Calculations on the elementary step CO₂* → CO* + O* on CO-precovered Ir(111) (7.8 CO/nm²) (1.03 nm² cell) with harmonic transition-state theory on RPBE//rev-vdW-DF2 (remark: the layer rearranges into a higher form than its reference, and a lower one may exist) yield a log10 of the reverse rate constant in s⁻¹ at 300 °C, per site at unit coverages of 4.0 and a log₁₀ of the reaction probability per gas-surface collision at 300 °C, without blocking by the layer of -20.7. With harmonic transition-state theory on RPBE//rev-vdW-DF2, we obtain for the bond-breaking step CH₃CH₂I* → CH₂CH₂I* + H* on iodine-precovered rhodium (111), 5.0 I nm⁻² (1.01 nm² cell) (remark: an adsorbed state may be short-lived) a log10 of the reverse rate constant in s⁻¹ at 300 °C, per site at unit coverages of 9.3. With harmonic transition-state theory on RPBE//rev-vdW-DF2, we obtain for the elementary step CH₃CH₂OH* + O* ⟶ CH₃CH₂O* + OH* on O-precovered Ru(0001) at 9.8 O per nm² (1.02 nm² cell) a log10 of the reverse rate constant in s⁻¹ at 300 °C, per site at unit coverages of 12.4.